First-principles data

Task: estimate the r2SCAN+rVV10 result for strontium hexaborate (SrB6O10) (space group Cm).
Answer: density 2.12 g/cm³, energy above competing phases 116 meV/atom and cohesive energy 6.69 eV/atom

Q: What does r2SCAN meta-GGA give for h-zirconium ruthenium phosphide (space group P-62m)?
A: The density is 8.12 g/cm³, the energy above competing phases is 17 meV/atom, the cohesive energy is 6.33 eV/atom and the states at Fermi level is 0.76 per eV per atom.

Task: estimate the r2SCAN+rVV10 result for In2Cd5Te8 (space group I-4m2).
Answer: density 5.76 g/cm³, energy above competing phases 7 meV/atom and cohesive energy 2.62 eV/atom

As measured, CdCO3 (R-3c) has a density of 4.96 g/cm³.
Q: What does r2SCAN meta-GGA give for otavite (cadmium(II) carbonate) (space group R-3c)?
A: The density is 4.98 g/cm³, the energy above competing phases is -186 meV/atom and the cohesive energy is 4.95 eV/atom.

Task: estimate the DFT (PBEsol) result for Sr5Ga5Si3H2 (space group R3m).
Answer: density 4.34 g/cm³ and states at Fermi level 0.32 per eV per atom

Task: estimate the r2SCAN meta-GGA result for Mg2LiSi (space group Fm-3m).
Answer: density 1.96 g/cm³, energy above competing phases 190 meV/atom, cohesive energy 2.44 eV/atom and states at Fermi level 0.46 per eV per atom

Task: estimate the r2SCAN meta-GGA result for Rb2P3 (space group Fmmm).
Answer: density 2.72 g/cm³, energy above competing phases -50 meV/atom and cohesive energy 2.90 eV/atom

Task: estimate the r2SCAN meta-GGA result for Fe3GaN (space group R-3m).
Answer: density 7.49 g/cm³, energy above competing phases 175 meV/atom, cohesive energy 4.41 eV/atom and states at Fermi level 0.19 per eV per atom

Task: estimate the r2SCAN meta-GGA result for BeNa2I4 (space group P2_1).
Answer: density 3.71 g/cm³, energy above competing phases 39 meV/atom and cohesive energy 2.66 eV/atom

Task: estimate the r2SCAN+rVV10 result for Ba3AsI3 (space group Pm-3m).
Answer: density 4.49 g/cm³, energy above competing phases 74 meV/atom and cohesive energy 3.84 eV/atom

Q: What does r2SCAN meta-GGA give for LaWN3 (space group R3c)?
A: The density is 9.34 g/cm³, the energy above competing phases is -93 meV/atom and the cohesive energy is 6.47 eV/atom.

Task: estimate the r2SCAN+rVV10 result for ZnNaCsTe2 (space group C2/c).
Answer: density 4.41 g/cm³, energy above competing phases 24 meV/atom and cohesive energy 2.68 eV/atom

Task: estimate the r2SCAN meta-GGA result for MoPbBa2O6 (space group R3).
Answer: density 6.95 g/cm³, energy above competing phases 79 meV/atom and cohesive energy 5.39 eV/atom

Q: What does DFT (PBEsol) give for chromium tetraphosphide (CrP4) (space group C2/c)?
A: The density is 4.04 g/cm³ and the states at Fermi level is 0.13 per eV per atom.

Task: estimate the r2SCAN meta-GGA result for cesium uranyl tetrachloride (Cs2UO2Cl4) (space group C2/m).
Answer: density 4.21 g/cm³, energy above competing phases -96 meV/atom and cohesive energy 4.52 eV/atom

Experiment gives SnS (Pnma) a density of 5.22 g/cm³ (orthorhombic, 298 K).
Q: What does vdW-DF3-opt2 give for α-SnS (space group Pnma)?
A: The density is 5.13 g/cm³ and the energy above competing phases is -122 meV/atom.

Task: estimate the r2SCAN meta-GGA result for MoZr3C4 (space group R-3m).
Answer: density 7.06 g/cm³, energy above competing phases 59 meV/atom, cohesive energy 7.38 eV/atom and states at Fermi level 0.26 per eV per atom

Q: What does r2SCAN meta-GGA give for SnNi2Tb (space group Fm-3m)?
A: The density is 9.80 g/cm³, the energy above competing phases is 95 meV/atom and the states at Fermi level is 0.74 per eV per atom.

Task: estimate the r2SCAN meta-GGA result for OsRuTi2 (space group Fm-3m).
Answer: density 11.06 g/cm³, energy above competing phases -2 meV/atom, cohesive energy 6.77 eV/atom and states at Fermi level 0.19 per eV per atom

Task: estimate the r2SCAN+rVV10 result for Al2Li3 (space group P6_3/mmc).
Answer: density 1.36 g/cm³, energy above competing phases 157 meV/atom, cohesive energy 2.50 eV/atom and states at Fermi level 0.21 per eV per atom

Q: What does r2SCAN meta-GGA give for Bi3Pt2Te (space group P3m1)?
A: The density is 11.66 g/cm³, the energy above competing phases is 30 meV/atom, the cohesive energy is 3.70 eV/atom and the states at Fermi level is 0.50 per eV per atom.

Task: estimate the r2SCAN meta-GGA result for Rb4Na2(O2)3 (space group Immm).
Answer: density 3.37 g/cm³, energy above competing phases 68 meV/atom and cohesive energy 2.93 eV/atom

Q: What does DFT-LDA give for ScBr2O6Cl (space group C2)?
A: The density is 2.73 g/cm³.

Q: What does r2SCAN meta-GGA give for Sc2Hf3Ti7N12 (space group P4/mmm)?
A: The density is 7.53 g/cm³, the energy above competing phases is 49 meV/atom, the cohesive energy is 6.84 eV/atom and the states at Fermi level is 0.38 per eV per atom.

Q: What does r2SCAN+rVV10 give for Li2Si6O13 (space group C2)?
A: The density is 2.30 g/cm³, the energy above competing phases is 41 meV/atom and the cohesive energy is 6.23 eV/atom.

Task: estimate the r2SCAN meta-GGA result for Sc2B2O5F2 (space group Cmmm).
Answer: density 2.86 g/cm³ and cohesive energy 6.64 eV/atom

Q: What does r2SCAN+rVV10 give for Cs2GeBrCl3 (space group Aem2)?
A: The density is 3.53 g/cm³, the energy above competing phases is 33 meV/atom and the cohesive energy is 3.27 eV/atom.

Task: estimate the r2SCAN+rVV10 result for Sn2SrAs2 (space group R-3m).
Answer: density 5.73 g/cm³, energy above competing phases -30 meV/atom, cohesive energy 3.65 eV/atom and states at Fermi level 0.02 per eV per atom

Q: What does r2SCAN meta-GGA give for ZnNaP (space group P4/nmm)?
A: The density is 3.54 g/cm³ and the energy above competing phases is 22 meV/atom.

Q: What does r2SCAN meta-GGA give for ReMo (space group Pm-3m)?
A: The density is 15.40 g/cm³, the cohesive energy is 6.51 eV/atom and the states at Fermi level is 0.887 per eV per atom.

Task: estimate the r2SCAN+rVV10 result for arsenic sulfoiodide (AsSI) (space group Pna2_1).
Answer: density 4.44 g/cm³, energy above competing phases -15 meV/atom and cohesive energy 2.73 eV/atom

Task: estimate the r2SCAN+D4 result for ZnLi3NCl2 (space group R3m).
Answer: density 2.80 g/cm³ and energy above competing phases 73 meV/atom